With r2SCAN-D4//ωB97X-D3(BJ), we obtain for SeCl(NiPr2) → Se(NiPr2) + Cl (gas phase) (remark: not checked against measurements) a dissociation energy at 0 K of 2.53 eV.
Calculations on the reaction SiCl4* → SiCl3* + Cl* on Si-terminated MnP-type RhSi(011) (axes b < a < c) precovered with 3.8 PF3 per nm² (1.58 nm² cell) with RPBE//rev-vdW-DF2 (remark: the reactant is unbound in this method, so this means little) yield a forward activation barrier from the adsorbed reactant of 2.28 eV.
Calculations on Rh_Ga in ordered Ga0.25Al0.75P in P-43m, No. 215 (an ordered alloy) with DD-RSH-CAM yield a minimum Rh–P interatomic distance in charge state +2 of 2.26 Å, a magnitude of the Rh displacement from its lattice site for defect charge +2 of 0.01 Å, a minimum Rh–P interatomic distance in charge state +1 of 2.28 Å, a magnitude of the Rh displacement from its lattice site for defect charge +1 of 0.08 Å, a minimum Rh–P interatomic distance in charge state 0 of 2.32 Å and a magnitude of the Rh displacement from its lattice site for defect charge 0 of 0.00 Å.
Calculations on a single Fe adatom at a close-packed step of fcc Co(100) with RPBE yield a ΔE(terrace → step foot) of -0.352 eV.
Calculations on the (C_O–Ca_Al) defect complex in sapphire (Al2O3) (charge 0, spin 1/2, about C1 symmetry, nucleus: Al with 5 O at 1.85 to 1.99 Å and 1 C at 2.14 Å, 2.14 Å from the atom with the most spin) with HSE (remark: this charge is never the stable one) yield a ²⁷Al C_Q of -3.08 MHz, an EFG asymmetry parameter η of 0.61, a Voronoi atomic spin population ρ of 0.047 electrons, an atomic s spin population ρ_s (PAW sphere) of 0.007 electrons, an integrated p spin density inside the atomic PAW sphere of 0.015 electrons and a d-orbital spin population in the atom's PAW sphere of 0.008 electrons.
With LAK on r2SCAN geometries, we obtain for an O atom (bonded to 2 In and 1 Ga; 3.05 Å from the defect) at an O vacancy holding one H (charge +1; as H on metal; the missing O was bonded to 2 In and 1 Ga; nearest metals In at 1.9 Å, In at 2.1 Å, Ga at 2.7 Å, Ga at 3.1 Å and Ga at 3.4 Å) in amorphous oxide with a metal composition of In:Ga:Zn = 3:2:1 (remark: such values missed their lab check; a learned potential made the glass) a ¹⁷O NMR quadrupolar coupling parameter C_Q of 4.16 MHz.
With harmonic transition-state theory on rev-vdW-DF2, we obtain for the reaction ZrHCpCl2* + H* → ZrCpCl2* + H2* on Al-terminated D023-ZrAl3(110) (remark: this method missed its lab check on barriers) a log10(k_rev/s⁻¹) at 300 °C, per site at unit coverages of 3.5.
Calculations on one chlorine atom introduced into the amorphous W64B20N16 structure (mean over cells, no tunneling) with RPBE + harmonic transition-state theory on rescaled r2SCAN geometries and vibrations (remark: not checked against measurements; a most stable site has a host atom moved to another place, and a lower one may have been missed; an unconverged hop may be higher; mostly host atoms move at a saddle, so the prefactor is poor; leaves out a cell with no converged saddle; for H in metallic glasses such barriers are mostly above the measured ones; a learned potential made the glass; may be off by several orders of magnitude) yield a log10 diffusivity (m²/s, 25 °C) of -80.4, a log10 diffusivity (m²/s, 100 °C) of -65.7 and a log10 diffusivity (m²/s, 400 °C) of -39.6.
With HSE06-D3(BJ)//r2SCAN+rVV10, we obtain for the reaction O-H* + SbBr3 → O-SbBr2* + HBr (first ligand exchange) on OH-terminated α-cristobalite SiO2(101), 4.9 single SiOH/nm² (1.63 nm² cell) (remark: r2SCAN+rVV10 missed its lab check on barriers; a higher saddle may lie on the way) an E_a from the adsorbed state of 0.90 eV, a transition state energy with respect to the isolated reactants of 0.00 eV, a backward barrier from the adsorbed products of 0.36 eV and an overall energy barrier including desorption (largest rise from any state to a later one) of 1.14 eV.
Calculations on the reaction COOH* → CO* + OH* on Al/Ru-terminated RuAl(110) with r2SCAN+rVV10//rev-vdW-DF2 (remark: not checked against measurements; the slab's lower magnetic state isn't used) yield a reaction energy for separately adsorbed reactants and products of -1.31 eV.
Calculations on the reaction MoH2Cp2* → MoH2(cyclo[CCHCHCHCH])(Cp)* + H* on Mo(110) precovered with 11.4 O per nm² (1.75 nm² cell) with optB88-vdW//rev-vdW-DF2 (remark: the same calculation in rev-vdW-DF2 missed its lab check on clean surfaces' barriers; the layer has a lower arrangement that the search missed; the barrier may be far too high, as the path may not begin at the reactant's lowest pose; it binds differently on the clean surface) yield a change in apparent activation energy relative to the clean surface, both measured from the gas phase of 2.22 eV.
With r²SCAN, we obtain for a Zn atom (bonded to 4 O; to 5 O without the defect; 2.85 Å from the defect) at an O vacancy (charge +2; the missing O was bonded to 1 Ga and 3 Zn; nearest metals Zn at 1.7 Å, Ga at 2.3 Å, Ga at 2.6 Å, Zn at 2.8 Å and Zn at 2.8 Å) in amorphous In-Ga-Zn oxide (In:Ga:Zn = 1:3:6) (remark: such values missed their lab check; a learned potential made the glass; includes a lasting rearrangement of the glass; the sign means little, as η is near 1) a C_Q (e²qQ/h) of ⁶⁷Zn of -20.6 MHz and an EFG asymmetry parameter η of 0.90.
With ωB97M-V/SMD//B3LYP-D4 with 12 explicit outer waters, we obtain for the aqueous equilibrium [Ru(C2H3N3)(H2O)5]²⁺ + C2H3N3 ⇌ [Ru(C2H3N3)2(H2O)4]²⁺ + H2O (ligand, in any protonation state: 1,2,4-triazole) (remark: this method missed its lab check; the method's mean absolute error on like measurements is 2.5 log units) a log₁₀ K_bind (25 °C) of 8.4 and a standard reaction Gibbs energy at 25 °C of -47.7 kJ mol⁻¹.
With r2SCAN+rVV10, we obtain for a Hf atom (bonded to 3 N and 5 C, and to F of the surface) of intact adsorbed HfCp(NMe2)3 on amorphous HfO2 with 6.7 F per nm² (coverage 0.84 per nm²) (remark: one small patch, and a learned potential made the glass; the surface is metastable, as it has a lower form) a shortest Hf-N bond distance of 2.08 Å, a maximum bond distance r_max(Hf–N) of 2.26 Å, a shortest Hf-C bond distance of 2.51 Å, a maximum bond distance r_max(Hf–C) of 2.58 Å, a Hf(adsorbate)-F(surface) bond distance of 2.24 Å and a height along the surface normal, measured from the adsorbate-free slab's topmost heavy atom of 0.1 Å.
Calculations on a free-standing 0.89 nm thick (100) film of TaC in Fm-3m (4 atomic layers) with RPBE on rescaled r2SCAN geometries yield a DOS at E_F of 0.294 states/(eV atom).
Calculations on decohesion between adjacent (111) planes in O2Ti in P4_2/mnm, No. 136 (rutile-type structure, a corrugated cut whose sides interlock by 0.24 Å, with O outermost on both sides) with r²SCAN (remark: not checked against measurements; may depend on the slab's thickness; this cut was chosen for its relaxed work, and a flat one may break fewer bonds) yield an ideal work of separation W_sep to create two unrelaxed surfaces of 6.25 J m-2 and a rigid separation energy per cut bond of 1.86 eV.
Calculations on an O atom (bonded to 2 Ga and 1 Zn; 2.49 Å from the defect) at an O vacancy holding two H (charge 0; as two H on metals; the missing O was bonded to 3 Ga; nearest metals Ga at 1.7 Å, Ga at 1.9 Å, Ga at 2.3 Å, Ga at 3.3 Å and Ga at 3.4 Å) in amorphous Ga-Zn oxide (Ga:Zn = 5:1) with r²SCAN (remark: such values missed their lab check; a learned potential made the glass) yield a ¹⁷O NMR quadrupolar coupling parameter C_Q of 6.06 MHz and an EFG asymmetry parameter η of 0.56.
Calculations on an O atom (bonded to 1 In, 1 Ga and 2 Zn; to 1 Ga and 2 Zn without the defect; 2.86 Å from the defect) at an O vacancy (charge +2; the missing O was bonded to 1 In, 1 Ga and 2 Zn; nearest metals Zn at 1.5 Å, Ga at 2.3 Å, In at 2.4 Å, Ga at 3.2 Å and Zn at 3.3 Å) in low-density a-InGaZnO4 model with ρ = 5.53 g·cm⁻³ with LAK on r2SCAN geometries (remark: such values missed their lab check; a learned potential made the glass) yield a ¹⁷O NMR quadrupolar coupling parameter C_Q of 5.35 MHz.
Calculations on vacancy-mediated migration of vanadium in RuSi in Pm-3m, No. 221 (on Ru's site, paired with a vacancy of Ru, rich limits set by the pure elements or spontaneous vacancies, ignoring other compounds) with PBEsol on r2SCAN geometries (remark: the same calculation in r2SCAN missed its lab check; an upper bound; diffusion in real samples may be far faster) yield an activation energy of diffusion with equilibrium vacancies, Ru-rich of 4.99 eV and an activation energy of diffusion with equilibrium vacancies, Si-rich of 4.07 eV.
With r²SCAN, we obtain for Au migration by the interstitial mechanism in CaF2 in Fm-3m (path: the lowest for long-range travel, charge +1) (remark: not checked against measurements) a lowest principal component of the activation elastic dipole tensor, transition state minus the orientation average of the ground state (positive if the crystal expands) of -2.1 eV, an intermediate principal component of the activation elastic dipole, saddle point minus orientation-averaged ground state (positive if it expands the crystal) of 8.0 eV and a highest principal value of the activation elastic dipole tensor (saddle point minus orientation-averaged ground state, positive for expansion) of 9.1 eV.
Calculations on the (La_Hf–Ta_Hf) defect complex in ordered Hf0.5Zr0.5O2 in Pc, No. 7 (polar orthorhombic phase, Hf and Zr in alternate (001) planes, charge -1, spin 1/2, about C1 symmetry) with PBEsol on HSE06 geometries yield a total hafnium spin population of 0.02 electrons, a total lanthanum spin population of 0.01 electrons, a total oxygen spin population of 0.27 electrons, a total tantalum spin population of 0.53 electrons and a total zirconium spin population of 0.18 electrons.
With TASK on r2SCAN geometries, we obtain for crystalline ZnSe (F-43m) containing 6.25 Cu_Zn impurities per hundred Zn sites (1.4×10²¹ cm⁻³) (periodic array of neutral dopants, at the undoped r2SCAN lattice, no spin-orbit coupling) (remark: not checked against measurements; its carriers are neither clearly free nor bound; the valence band edge is ill-defined) a computed mean in-gap impurity-band position ⟨E_IB⟩ − E_VBM (minority spin) of 0.17 eV, a computed low-energy edge of the spin-minority impurity band (IB) in the forbidden gap, measured from the VB top of -0.02 eV, a computed top of the spin-down (minority) in-gap impurity band, referenced to the valence band top of 0.40 eV, an occupied fraction of the minority-spin impurity band in the gap of 53 %, a Cu site-projected character of the minority-spin impurity band (IB) within the bandgap of 48 % and a projection of the spin-down (minority) in-gap impurity band onto the atoms adjacent to Cu of 27 %.
Calculations on an IrAl/HfO2/IrAl capacitor (polar Pca2_1 (001) film, (110) electrodes, short-circuited) (8 cation planes thick, CsCl-type IrAl strained to fit the film, abrupt single-domain model, polarization counted from cubic fluorite, polarized from bottom to top, with one O moved from the film's outermost layer into the electrode at the top interface, one per 79 Å², neutral cell, planes counted from the interface that the polarization points away from) with r2SCAN+rVV10 (remark: not checked against measurements) yield an electronic density of states D(E_F) in cation layer 7 of 0.0038 per eV per cation and an electronic density of states D(E_F) in cation layer 8 of 0.078 per eV per cation.
With binary-encounter-Bethe (BEB) theory on G0W0 levels//ωB97X-D3(BJ), we obtain for gaseous InMe2(Me-amd) (name: (N,N'-dimethylacetamidinato)dimethylindium) (remark: not checked against measurements) a Maxwellian-averaged ionization rate coefficient at an electron temperature of 2 eV of 1e-15 m³/s, a Maxwellian-averaged ionization rate coefficient at an electron temperature of 3 eV of 6.8e-15 m³/s, a Maxwellian-averaged ionization rate coefficient at an electron temperature of 5 eV of 4e-14 m³/s and a Maxwellian-averaged ionization rate coefficient at an electron temperature of 10 eV of 1.9e-13 m³/s.